DFT results

KAg3Se2 (potassium silver selenide) (P-3m1); hybrid DFT (HSE06); heat of formation: -0.51 eV per atom
Hf-V-Mo compound HfVMo (Imma); DFT (r2SCAN); magnetization M: 0.00 μ_B/atom
AlEuSiN3 (P21); DFT (r2SCAN); maximum atomic magnetic moment μ_max: 6.75 μB; μ_0M_s: 1.12 T; energetic preference for ferromagnetism over the lowest-lying alternative ordering: 4 meV per magnetic atom
FePbO2F (Imma); DFT (r2SCAN); heat of formation: -1.76 eV per atom
GaNiMn2 martensite (I-4m2); DFT (r2SCAN); heat of formation: -0.26 eV per atom
V5F18 (C2/m); r2SCAN+U; mean atomic volume: 17.5 Å³ per atom
Li4Ni3Fe4O11 (lithium nickel iron oxide) (Imm2), transition: Néel; r2SCAN+U linear response, Monte Carlo; Néel temperature from linear-response theory: 495 K
TlB6 (thallium boride) (Pm-3m); DFT (r2SCAN); modulus of rigidity (G): 71 GPa; Young's modulus E: 181 GPa